Computed values

Task: estimate the r²SCAN+rVV10//PBE0-D3(BJ) result for the gas-phase reaction Ir(CH2CHCHCH2)Cp → Ir(CH2CHCHCH2) + Cp (remark: not checked against measurements).
Answer: ΔH_rxn at 298 K 501.3 kJ/mol

Q: What does r²SCAN+rVV10//rev-vdW-DF2 give for the elementary step MoO(C2H5)F3* + * → MoOF3* + C2H5* on Mo(110) (remark: this method puts whole depositions too far uphill)?
A: The surface reaction energy ΔE, each adsorbate in its own cell is -0.63 eV.

Q: What does B2GP-PLYP-D3(BJ)//ωB97X-D3(BJ) give for gaseous Sn(SMe)4 (name: tetrakis(methanethiolato)tin) (remark: not checked against measurements)?
A: The ionisation energy (vertical) is 8.80 eV, the adiabatic ionization potential is 8.10 eV, the electron affinity E(optimized neutral) − E(optimized anion) is 1.13 eV and the vertical photodetachment energy of the anion is 2.25 eV.

Q: What does HSE06 hybrid DFT give for Na substituting for Ga in α-gallium nitride (charge 0, spin 1, about Cs symmetry, nucleus: Ga with 4 N at 1.93 to 1.96 Å, 1.96 Å from the atom with the most spin, mean of 2 alike) (remark: the isotropic part lacks core polarization)?
A: The A_iso(⁶⁹Ga) is -46.3 MHz and the dipolar hyperfine coupling T(⁶⁹Ga) (A∥ = A_iso + 2T) is 1.25 MHz.

Task: estimate the ωB97M(2)//PBE0-D3(BJ) result for the gas-phase reaction Sc(MeCp)3 + NH3 → Sc(MeCp)2(NH2) + MeCpH (remark: not checked against measurements; the barrier from the reactants' complex may be much higher).
Answer: enthalpy of activation at 298 K (one step, relative to separated reactants) 28.2 kJ/mol

Q: What does PBEsol (partly with r²SCAN force constants) + T-matrix give for Nb substituting for C in 4H-silicon carbide (P6_3mc) (polytype 4H, site C(k), defect charge +2, unpaired electrons: 1, Nb off-site after relaxation) (remark: not checked against measurements; the defect's scattering is probably a little low; a weak resonance can come from the cell's size; leaves out scattering by the defect's spin or reorientation; from a small supercell, whose images affect the defect strongly)?
A: The resonant frequency of phonon–defect scattering is 4.2 THz.

Task: estimate the RPBE//r²SCAN+rVV10 result for the reaction pyrrole → C4H4N* + H* (by C-H scission, with the H going to the surface's N) on bare TiN(100) (1.16 nm² cell) (remark: r2SCAN+rVV10 missed its lab check on barriers; its electronic state is in doubt).
Answer: activation barrier relative to the adsorbed state 1.09 eV and TS energy relative to separated reactants 1.34 eV

Task: estimate the one-shot HSE06 on r²SCAN+rVV10 orbitals and geometries result for a free-standing (101) film of 6 cation layers cut from rutile (P42/mnm) TiO2 (2×1 cell, with 1 × (O replaced by 2 F) on each face per 50 Å² cell) (remark: not checked against measurements).
Answer: surface energy σ (mean of both faces, relative to the crystal and free HF and H2O at 0 K) 0.48 J m⁻², total-energy change per oxygen atom of the bare film replaced by 2 F, with uptake of HF and release of H2O (exothermic if negative) -1.942 eV and ionisation energy change ΔIE from the bare film (bulk band-edge reference, two-face average) 0.76 eV

Task: estimate the ωB97M-V//ωB97X-D3(BJ) result for gaseous SiMeI (name: iodo(methyl)silicon) (remark: not checked against measurements).
Answer: ionisation energy (vertical) 8.65 eV, adiabatic ionization potential 8.31 eV, vertical EA 0.89 eV, electron affinity E(optimized neutral) − E(optimized anion) 1.10 eV and vertical photodetachment energy of the anion 1.20 eV

Task: estimate the r2SCAN meta-GGA result for an O atom (bonded to 3 In and 1 Zn; 3.47 Å from the defect) at interstitial H (charge +1; as a hydroxyl; nearest metals Zn at 2.4 Å, In at 2.7 Å, In at 2.9 Å, In at 2.9 Å and In at 2.9 Å) in amorphous In-Ga-Zn-O (In:Ga:Zn = 5:1:3) (remark: not checked against measurements; a learned potential made the glass; includes a lasting rearrangement of the glass; without the cell's charged background, about 0.2 eV higher per unit of positive charge; with the core hole its sign may differ).
Answer: initial-state O 1s core-level binding energy shift relative to the O average in the defect-free film 0.18 eV and O 1s BE shift (initial state only, same atom, defective minus pristine) 0.09 eV

Q: What does LAK on r²SCAN geometries give for a Zn atom (bonded to 4 O; 3.88 Å from the defect) at an O vacancy (charge +2; the missing O was bonded to 3 In; nearest metals In at 2.1 Å, In at 2.2 Å, In at 2.2 Å, Zn at 3.0 Å and In at 3.2 Å) in InGaZnO4 (amorphous) (remark: such values missed their lab check; a learned potential made the glass)?
A: The nuclear quadrupole coupling constant C_Q of ⁶⁷Zn is 21.9 MHz.

Q: What does transition-state theory on r²SCAN-D4//PBE0-D3(BJ) give for the gas-phase reaction Ti(C5Me5)(OtBu)3 → Ti(C5Me5)(OH)(OtBu)2 + Me2C=CH2 (remark: not checked against measurements)?
A: The log10(k∞/s⁻¹) at 200 °C is -9.4, the log10(k∞/s⁻¹) at 300 °C is -5.4 and the log10(k∞/s⁻¹) at 400 °C is -2.5.

Task: estimate the transition-state theory on ωB97M(2)//PBE0-D3(BJ) result for the gas-phase reaction SbH2(iPr) → SbH + C3H8 (remark: not checked against measurements; the products need a change of spin).
Answer: log10(k∞/s⁻¹) at 200 °C -6.1, log10(k∞/s⁻¹) at 300 °C -2.7 and log10(k∞/s⁻¹) at 400 °C -0.3

Q: What does HSE06 hybrid DFT give for Ga-for-S substitution in a freestanding monolayer of GaS (remark: such sites, shapes and spins missed their lab check)?
A: The M_tot (spin only, q = +2) is 1 Bohr magnetons, the M_tot (spin only, q = +1) is 2 Bohr magnetons, the M_tot (spin only, q = 0) is 1 Bohr magnetons, the M_tot (spin only, q = -1) is 0.0 Bohr magnetons and the M_tot (spin only, q = -2) is 1 Bohr magnetons.

Task: estimate the HISS result for Cl on O's site in amorphous In-Ga oxide (In:Ga = 2:1) (at an O site originally bonded to In at 2.08 Å, In at 2.14 Å, In at 2.15 Å, In at 2.40 Å, Fermi level at the conduction band minimum, against ½Cl2 and ½O2) (remark: a learned potential made the glass; not checked against measurements; one site in one model).
Answer: E^f (q = +1) 2.70 eV

Task: estimate the r²SCAN on PBEsol geometries result for antisite disorder in CuAl2 (I4/mcm) (long-range order parameter -0.01, where 1 is ordered and 0 random) (remark: the lattice partly rebuilt itself on relaxing; a cell changed shape, which a film might not allow).
Answer: g(E_F), electronic density of states per atom at the Fermi level 0.31 states/(eV atom) and energy per atom relative to the perfect crystal 0.125 eV per atom